Simulation summary

Crystal	Theory	Nearest surface Hf distance from adsorbate C [angstrom]	Nearest surface Hf distance from adsorbate O [angstrom]	d_C–O of the adsorbed species [angstrom]
Si-terminated HfSi(210) slab with CO adsorbed (bulk axes b < c < a)	rev-vdW-DF2	2.14	2.30	1.23